Calculated properties

When the gas-phase reaction Co2(CO)8 → Co2(CO)7 + CO is calculated with a collision-limit estimate on CCSD(T)//PBE0-D3(BJ) with Lindemann falloff (remark: not checked against measurements; a large T1 diagnostic; a ground state's spin is unsure; the products need a change of spin), the log₁₀ k_ub (s⁻¹), upper bound at T = 300 °C and p(N2) = 100 Pa is 6.8.
When the gas-phase reaction CH3C(O)CHCO → OCCHCO + CH3 is calculated with a collision-limit estimate on ωB97M(2)//PBE0-D3(BJ) with Lindemann falloff (remark: not checked against measurements), the log₁₀ k_ub (s⁻¹), upper bound at T = 300 °C and p(N2) = 100 Pa is -13.8.
We ran a collision-limit estimate on PBE0-D3(BJ) with Lindemann falloff on the gas-phase reaction HN(CH3)2 → CH3NH + CH3 (remark: not checked against measurements) and found that its log₁₀ k_ub (s⁻¹), upper bound at T = 300 °C and p(N2) = 100 Pa is -11.6.
We ran a collision-limit estimate on CCSD(T)//PBE0-D3(BJ) with Lindemann falloff on the gas-phase reaction SiI3CH2CHCH2 → SiI2CH2CHCH2 + I (remark: not checked against measurements) and found that its log₁₀ k_ub (s⁻¹), upper bound at T = 300 °C and p(N2) = 100 Pa is -9.7.
We ran a collision-limit estimate on ωB97M-V//PBE0-D3(BJ) with Lindemann falloff on the gas-phase reaction Ta((CH3)3CN)(N(CH3)2)3 → Ta(CH3C(CH3)N)(N(CH3)2)3 + CH3 (remark: not checked against measurements) and found that its log₁₀ k_ub (s⁻¹), upper bound at T = 300 °C and p(N2) = 100 Pa is -7.9.
We ran a collision-limit estimate on CCSD(T)//PBE0-D3(BJ) with Lindemann falloff on the gas-phase reaction Pt(CH3)2(CO)2 → Pt(CH3)2(CO) + CO (remark: not checked against measurements) and found that its log₁₀ k_ub (s⁻¹), upper bound at T = 300 °C and p(N2) = 100 Pa is 4.2.
We ran a collision-limit estimate on CCSD(T)//PBE0-D3(BJ) with Lindemann falloff on the gas-phase reaction Pt(CH2CHCH2)2 → Pt(CH2CHCH2) + CH2CHCH2 (remark: not checked against measurements; the program warned about an electronic state) and found that its log₁₀ k_ub (s⁻¹), upper bound at T = 300 °C and p(N2) = 100 Pa is -15.2.
When the gas-phase reaction RuH2(PF3)4 → RuH(PF3)4 + H is calculated with a collision-limit estimate on ωB97M(2)//PBE0-D3(BJ) with Lindemann falloff (remark: not checked against measurements), the log₁₀ k_ub (s⁻¹), upper bound at T = 300 °C and p(N2) = 100 Pa is -13.1.
When the gas-phase reaction IrO3 → IrO2 + O is calculated with a collision-limit estimate on PBE0-D3(BJ) with Lindemann falloff (remark: not checked against measurements), the log₁₀ k_ub (s⁻¹), upper bound at T = 300 °C and p(N2) = 100 Pa is -24.5.
We ran a collision-limit estimate on ωB97M-V//PBE0-D3(BJ) with Lindemann falloff on the gas-phase reaction CH3CCH → CH2CCH + H (remark: not checked against measurements) and found that its log₁₀ k_ub (s⁻¹), upper bound at T = 300 °C and p(N2) = 100 Pa is -18.1.
We ran a collision-limit estimate on r2SCAN-D4//PBE0-D3(BJ) with Lindemann falloff on the gas-phase reaction Co(tmeda)Cl2 → CoCl2 + tmeda (tmeda: tetramethylethylenediamine) (remark: not checked against measurements) and found that its log₁₀ k_ub (s⁻¹), upper bound at T = 300 °C and p(N2) = 100 Pa is -0.4.
When the gas-phase reaction Zn(C2H5)F → Zn(C2H5) + F is calculated with a collision-limit estimate on r2SCAN-D4//PBE0-D3(BJ) with Lindemann falloff (remark: not checked against measurements), the log₁₀ k_ub (s⁻¹), upper bound at T = 300 °C and p(N2) = 100 Pa is -31.0.
We ran a collision-limit estimate on PBE0-D3(BJ) with Lindemann falloff on the gas-phase reaction WOF → WO + F (remark: not checked against measurements; spin-orbit coupling is treated only roughly; a ground state's spin is unsure) and found that its log₁₀ k_ub (s⁻¹), upper bound at T = 300 °C and p(N2) = 100 Pa is -42.9.
When the gas-phase reaction CH2CHNH2 → CH2CH + NH2 is calculated with a collision-limit estimate on ωB97M-V//PBE0-D3(BJ) with Lindemann falloff (remark: not checked against measurements), the log₁₀ k_ub (s⁻¹), upper bound at T = 300 °C and p(N2) = 100 Pa is -21.2.
When the gas-phase reaction CoCp2 → Co + [CH]1[CH][CH][CH]([CH]2[CH][CH][CH][CH]2)[CH]1 is calculated with transition-state theory on ωB97M-V//PBE0-D3(BJ) with Lindemann falloff (remark: this method missed its lab check on main-group rates; the saddle lies below the separated products; unsure, as CCSD(T) disagrees; spin-contaminated; a ground state's spin is unsure; a bond opens before this saddle, over an unknown barrier; the products need a change of spin), the log₁₀ k_ub (s⁻¹), upper bound at T = 300 °C and p(N2) = 100 Pa is -17.0.
We ran a collision-limit estimate on r2SCAN-D4//PBE0-D3(BJ) with Lindemann falloff on the gas-phase reaction RhCp(CO)2 → Rh(CO)2 + Cp (remark: not checked against measurements) and found that its log₁₀ k_ub (s⁻¹), upper bound at T = 300 °C and p(N2) = 100 Pa is -12.7.
When the gas-phase reaction RuOF → RuF + O is calculated with a collision-limit estimate on ωB97M(2)//PBE0-D3(BJ) with Lindemann falloff (remark: not checked against measurements; a ground state's spin is unsure; spin-orbit coupling is treated only roughly), the log₁₀ k_ub (s⁻¹), upper bound at T = 300 °C and p(N2) = 100 Pa is -40.9.
When the gas-phase reaction Al(CH3O)(CH3)2 → Al(CH3O)(CH3) + CH3 is calculated with a collision-limit estimate on r2SCAN-D4//PBE0-D3(BJ) with Lindemann falloff (remark: not checked against measurements), the log₁₀ k_ub (s⁻¹), upper bound at T = 300 °C and p(N2) = 100 Pa is -11.2.
We ran a collision-limit estimate on ωB97M(2)//PBE0-D3(BJ) with Lindemann falloff on the gas-phase reaction Ir(CH2CHCHCH2)Cp → Ir(CH2CHCHCH)Cp + H (remark: not checked against measurements) and found that its log₁₀ k_ub (s⁻¹), upper bound at T = 300 °C and p(N2) = 100 Pa is -20.4.
We ran a collision-limit estimate on CCSD(T)//PBE0-D3(BJ) with Lindemann falloff on the gas-phase reaction C2H2 → CHC + H (remark: not checked against measurements) and found that its log₁₀ k_ub (s⁻¹), upper bound at T = 300 °C and p(N2) = 100 Pa is -37.2.
We ran a collision-limit estimate on ωB97M(2)//PBE0-D3(BJ) with Lindemann falloff on the gas-phase reaction CH3CHCHCCH → CH2CHCHCCH + H (remark: not checked against measurements) and found that its log₁₀ k_ub (s⁻¹), upper bound at T = 300 °C and p(N2) = 100 Pa is -15.5.
We ran a collision-limit estimate on r2SCAN-D4//PBE0-D3(BJ) with Lindemann falloff on the gas-phase reaction AlF2I → AlFI + F (remark: not checked against measurements) and found that its log₁₀ k_ub (s⁻¹), upper bound at T = 300 °C and p(N2) = 100 Pa is -42.1.
We ran a collision-limit estimate on CCSD(T)//PBE0-D3(BJ) with Lindemann falloff on the gas-phase reaction Al(Me-amd)I2 → Al(CH3NC(CH3)NCH2)I2 + H (Me-amd: N,N'-dimethylacetamidinate) (remark: not checked against measurements) and found that its log₁₀ k_ub (s⁻¹), upper bound at T = 300 °C and p(N2) = 100 Pa is -17.8.
We ran a collision-limit estimate on ωB97M(2)//PBE0-D3(BJ) with Lindemann falloff on the gas-phase reaction Ir(CH2CHCH2)(CO)3 → Ir(CH2CHCH2)(CO)2 + CO (remark: not checked against measurements) and found that its log₁₀ k_ub (s⁻¹), upper bound at T = 300 °C and p(N2) = 100 Pa is 6.4.
We ran a collision-limit estimate on ωB97M(2)//PBE0-D3(BJ) with Lindemann falloff on the gas-phase reaction HiPr-amd → CH3CH(CH3)NHC(CH3)NCHCH3 + CH3 (HiPr-amd: N,N'-diisopropylacetamidine) (remark: not checked against measurements) and found that its log₁₀ k_ub (s⁻¹), upper bound at T = 300 °C and p(N2) = 100 Pa is -10.3.
When the gas-phase reaction Al(iPr-amd)(CH3)2 → Al(CH3)2 + iPr-amd (iPr-amd: N,N'-diisopropylacetamidinate) is calculated with a collision-limit estimate on r2SCAN-D4//PBE0-D3(BJ) with Lindemann falloff (remark: not checked against measurements), the log₁₀ k_ub (s⁻¹), upper bound at T = 300 °C and p(N2) = 100 Pa is -23.7.
When the gas-phase reaction IrH(PF3)4 → Ir(PF3)4 + H is calculated with a collision-limit estimate on ωB97M-V//PBE0-D3(BJ) with Lindemann falloff (remark: not checked against measurements), the log₁₀ k_ub (s⁻¹), upper bound at T = 300 °C and p(N2) = 100 Pa is -14.3.
When the gas-phase reaction Hhfac → CF3C(OH)CHCO + CF3 (Hhfac: hexafluoroacetylacetone (enol), hfac: hexafluoroacetylacetonate) is calculated with a collision-limit estimate on PBE0-D3(BJ) with Lindemann falloff (remark: not checked against measurements), the log₁₀ k_ub (s⁻¹), upper bound at T = 300 °C and p(N2) = 100 Pa is -11.6.
When the gas-phase reaction RuF5 → RuF4 + F is calculated with a collision-limit estimate on ωB97M-V//PBE0-D3(BJ) with Lindemann falloff (remark: not checked against measurements), the log₁₀ k_ub (s⁻¹), upper bound at T = 300 °C and p(N2) = 100 Pa is -5.8.
When the gas-phase reaction W((CH3)3CN)2(N(CH3)2)2 → W((CH3)3CN)(N(CH3)2)2 + (CH3)3CN is calculated with a collision-limit estimate on ωB97M-V//PBE0-D3(BJ) with Lindemann falloff (remark: not checked against measurements; a species has a lower, rearranged form; the products need a change of spin), the log₁₀ k_ub (s⁻¹), upper bound at T = 300 °C and p(N2) = 100 Pa is -25.6.
When the gas-phase reaction BH2N(C(CH3)(NCH(CH3)2))(CH(CH3)2) → BH2N(C(CH3)(NCH(CH3)2))(CHCH3) + CH3 is calculated with a collision-limit estimate on r2SCAN-D4//PBE0-D3(BJ) with Lindemann falloff (remark: not checked against measurements), the log₁₀ k_ub (s⁻¹), upper bound at T = 300 °C and p(N2) = 100 Pa is -6.5.
We ran a collision-limit estimate on r2SCAN-D4//PBE0-D3(BJ) with Lindemann falloff on the gas-phase reaction PtI2 → PtI + I (remark: not checked against measurements; spin-orbit coupling is treated only roughly; the program warned about an electronic state) and found that its log₁₀ k_ub (s⁻¹), upper bound at T = 300 °C and p(N2) = 100 Pa is -13.6.